Calculated properties

We ran HSE06 + SOC on p-type carriers in ordered In0.5GaAl0.5S3 (space group C2/c) and found that its Seebeck coefficient at 300 K (doping 1e+18 per cm³) is 657 μV/K, its Seebeck coefficient at 300 K (doping 1e+19 per cm³) is 460 μV/K, its Seebeck coefficient at 300 K (doping 1e+20 per cm³) is 266 μV/K and its Seebeck coefficient at 300 K (doping 1e+21 per cm³) is 90 μV/K.
When Ca2Mo3O8 (space group P-1) is calculated with r²SCAN+U, the energy of formation is -2.47 eV per atom.
When Ac2NiO4 (space group I4/mmm) (at 300 K) is calculated with r²SCAN+U, the frequency below which heat is carried (50%) is 44 cm-1 and the frequency below which heat is carried (90%) is 312 cm-1.
When CsCl-type YZn is calculated with r²SCAN, the mean on site force constant (Y) is 82 N/m and the mean on site force constant (Zn) is 48 N/m.
We ran r²SCAN on Sm2Zr2O7 (samarium zirconate) (space group Fd-3m) and found that its volume is 13.6 Å³ per atom.
We ran r²SCAN on In2TeO6 (indium tellurate) (space group Pnnm) and found that its mean phonon frequency (In) is 172 cm-1, its mean phonon frequency (Te) is 258 cm-1 and its mean phonon frequency (O) is 463 cm-1.
We ran HSE06 + SOC on Cd4TeSe3 (space group P-43m) and found that its undoped conductivity over relaxation time (900 K) is 0.0028 ×10¹⁸ per Ω m s.
When CdBeTe2 (space group Pmn21) is calculated with r²SCAN+rVV10 and r²SCAN, the strongest infrared line is 384 cm-1, the strongest infrared line's intensity is 342 km/mol, the total infrared intensity is 1146 km/mol and the highest polar longitudinal frequency is 470 cm-1.